Computed values

Compound & Space group & Case & Theory & Remark & Result \\
\hline
orthorhombic Mn$_{3}$B$_{4}$ & Immm & (100) biaxial strain, ε = -1.6% & MACE-MPA-0 (machine-learned potential) & - & strain energy per atom 7.534 meV atom⁻¹; direction-averaged in-plane stress σ$_{ip}$ (positive for tension) -10.11 GPa \\
monoclinic GaInZn$_{2}$MgO$_{6}$ & Pm & (001) biaxial strain, ε = +0.5% & PET-OMat-S (machine-learned potential) & - & strain energy per atom 0.497 meV atom⁻¹; direction-averaged in-plane stress σ$_{ip}$ (positive for tension) 1.310 GPa \\
chalcopyrite InAgSe$_{2}$ & I-42d & +2.4% strain applied along the [001] axis & DFT-PBEsol & - & strain energy per atom 1.169 meV atom⁻¹; σ (uniaxial, tension positive) 0.605 GPa \\
Pd6Cu2B & Fm-3m & +3% biaxial strain in the (001) plane & MACE-MPA-0 (machine-learned potential) & - & strain energy per atom 10.06 meV atom⁻¹; direction-averaged in-plane stress σ$_{ip}$ (positive for tension) 3.364 GPa \\
tetragonal Al$_{10}$RhCuNi$_{8}$ & I4/mmm & (001) biaxial strain, ε = +4.5% & PET-OMat-S (machine-learned potential) & - & strain energy per atom 21.99 meV atom⁻¹; direction-averaged in-plane stress σ$_{ip}$ (positive for tension) 6.487 GPa \\
tetragonal Cr$_{4}$BC & I422 & under biaxial strain of +1.6% in the (001) plane, other dimensions fixed & DFT-r2SCAN & doubtful & strain energy per atom 10.89 meV atom⁻¹ \\
rhombohedral CaS$_{2}$C$_{2}$O$_{6}$F$_{6}$ & R-3 & (0001) biaxial strain, ε = -1.2% & r2SCAN+D3(BJ) & doubtful: the pseudopotential, basis or grid may have caused an error & strain energy per atom 0.717 meV atom⁻¹; direction-averaged in-plane stress σ$_{ip}$ (positive for tension) -0.132 GPa \\
Y4SeTe5 & C2/m & -2.4% biaxial strain in the (010) plane & DFT-HSE06 & - & strain energy per atom 9.143 meV atom⁻¹; direction-averaged in-plane stress σ$_{ip}$ (positive for tension) -1.857 GPa \\
trigonal GeSi$_{5}$ & P-3m1 & +2% strain applied along the [0001] axis & Tersoff (force field) & - & strain energy per atom 4.121 meV atom⁻¹; σ (uniaxial, tension positive) 3.229 GPa \\
tetragonal GaInCuAgSe$_{4}$ & I-4 & (100) biaxial strain, ε = +3% & PET-OMat-S (machine-learned potential) & - & strain energy per atom 7.174 meV atom⁻¹; direction-averaged in-plane stress σ$_{ip}$ (positive for tension) 1.487 GPa \\
β-quartz SiO$_{2}$ & - & uniaxial strain ∥ [0001]: +1.6%, transverse dimensions constant & BKS (force field) & - & strain energy per atom 2.570 meV atom⁻¹; σ (uniaxial, tension positive) 3.714 GPa \\
hcp Al & - & -0.8% strain applied along the [0001] axis & EAM (force field) & - & strain energy per atom 0.150 meV atom⁻¹; σ (uniaxial, tension positive) -0.349 GPa \\
orthorhombic Cr$_{2}$Ti$_{2}$CN$_{3}$ & Cmm2 & +1% strain applied along the [001] axis & MACE-MPA-0 (machine-learned potential) & - & strain energy per atom 0.778 meV atom⁻¹; σ (uniaxial, tension positive) 2.728 GPa \\
trigonal TeP$_{2}$O$_{6}$F$_{2}$ & P-3 & (0001) biaxial strain, ε = +2% & optPBE-vdW & - & strain energy per atom 1.294 meV atom⁻¹; direction-averaged in-plane stress σ$_{ip}$ (positive for tension) 0.913 GPa \\
hexagonal GaInS$_{3}$ & P6$_{1}$ & (0001) biaxial strain, ε = +2% & DFT-r2SCAN & - & strain energy per atom 2.965 meV atom⁻¹; direction-averaged in-plane stress σ$_{ip}$ (positive for tension) 1.063 GPa \\
r-Al$_{2}$Ti & - & under biaxial strain of -2.4% in the (100) plane, other dimensions fixed & MACE-MPA-0 (machine-learned potential) & - & strain energy per atom 17.25 meV atom⁻¹; direction-averaged in-plane stress σ$_{ip}$ (positive for tension) -7.824 GPa \\